strontium indium sulfide (space group Fddd, orthorhombic) was studied in HSE06, where its theoretical bandgap equals 3.22 eV.
Zn4Rh5W (space group P4/mmm, tetragonal) was studied in r²SCAN, where its electron occupation of the 5d subshell per tungsten atom equals 4.8, its centroid of the occupied W 5d PDOS (E_F = 0) equals -2.99 eV, its electron occupation of the 4d subshell per rhodium atom equals 8.6, its centroid of the occupied Rh 4d PDOS (E_F = 0) equals -2.36 eV, its electron occupation of the 3d subshell per zinc atom equals 10 and its centroid of the occupied Zn 3d PDOS (E_F = 0) equals -6.85 eV.
Within r²SCAN, Li3AgSe2 (space group Ibam) is found to have an electron effective mass along the a axis of 0.38 m₀, an electron effective mass m_e* along the c direction of 0.41 m₀ and an electron effective mass along [010] of 0.52 m₀.
Within r2SCAN shifted to the HSE06 gap, NaSr3NbO6 (space group R-3c) is found to have an ordinary refractive index at 589 nm of 1.97 and a RI at 589 nm (along c) of 1.96.